Computed values

Q: What does r2SCAN give for HfSnO4 in P21/c?
A: The lattice parameter along the a axis is 5.777 angstrom, the unit-cell edge length b is 4.790 angstrom, the lattice parameter c is 5.762 angstrom, the mass density is 8.128 g/cm^3, the avg. NN distance rNN is 2.064 angstrom and the ∠(a, c) of the conventional cell is 112.2 °.